Calculations on wet-chemical oxidation by aqueous HO2⁻ of the Ge-H bond in Ge(GeH3)2F-H (cluster model for germanium) (explicit solvation by 3 extra waters, 1 molar etchant, oxidation in more than one elementary step) with ωB97M-V/SMD//B3LYP-D4 (remark: this method missed its lab check; probably too high, as this functional overestimates saddles with a long O-O bond) yield a ΔG(TS2) vs. separated reactants (O–H formation, Ge–H and O–O scission, H transfer, 25 °C) of 108.0 kJ/mol.
Calculations on the reaction Hf(NMe2)4 → Hf(NMe2)3* + NMe2* (Hf(NMe2)4 = tetrakis(dimethylamido)hafnium) at a full inhibitor layer of bis(dimethylamino)dimethylsilane (bound by SiMe2(NMe2)2 → SiC6H17N2* + ½ H2; 1.9 per nm²) on Ru (0001), bare (1.57 nm² surface unit cell) with r2SCAN+rVV10 (remark: not checked against measurements; from a constrained structure, not a true saddle; the inhibitors move aside, over an unknown barrier) yield an E_TS relative to the separated reactants of 1.80 eV, a ΔE‡ (from the adsorbed state) of 2.54 eV and an increase in TS energy caused by the inhibitor, relative to the uninhibited surface, each at its best site of 5.00 eV.
Calculations on SiFI2(a) → SiI2(a) + F(a) on the Si-terminated (112) face of the tetragonal polymorph of MoSi2 with optB88-vdW//rev-vdW-DF2 (remark: the same calculation in rev-vdW-DF2 missed its lab check; only an estimate, as no saddle converged) yield an activation energy (E_a) relative to the adsorbed reactant state of 0.47 eV.
With ωB97M-V//ωB97X-D3(BJ), we obtain for the gas-phase dissociative ionization e⁻ + MoEtCl → MoEt + Cl⁺ + 2 e⁻ (remark: not checked against measurements) a thermochemical threshold at 0 K of 17.48 eV.
Calculations on dissociative electron attachment to gas-phase FeCl3 yielding FeCl2⁻ + Cl with B2GP-PLYP-D3(BJ)//ωB97X-D3(BJ) (remark: not checked against measurements; spin-contaminated) yield a thermochemical threshold at 0 K of 0.23 eV.
With r2SCAN+rVV10, we obtain for rock salt AlN with Zn on 6.25% of the cation sites and W on 2.08% of the cation sites (stress-free, one quasi-random Al44Zn3WN48 cell) an effective CN of N of 5.9 and an average length of bonds to N of 2.028 Å.
With r2SCAN+rVV10, we obtain for one Sn atom on free-standing monolayer 1H-WSe2 with one Se vacancy in the upper face (at the transition state for passing through) a deformation energy of the sheet of 7.04 eV.
Calculations on intact adsorbed SiHCl3 on clean a-InGaZnO4 slab (surface coverage 0.86 nm⁻²) with r2SCAN on r2SCAN+rVV10 geometries (remark: one small patch, and a learned potential made the glass; partly dissociated, with a bond stretched by over 18%; at best metastable, as a reacted form is lower) yield an adsorbate-induced vacuum level shift relative to the adsorbate-free surface of 0.02 eV.